Within r2SCAN meta-GGA, Ti3AlN in Cmcm is found to have a density of 4.44 g/cm3, an energy above the lowest-energy combination of other phases of -26 meV per atom, an E_coh per atom of 5.57 eV/atom and a N(EF) of 0.55 per eV per atom.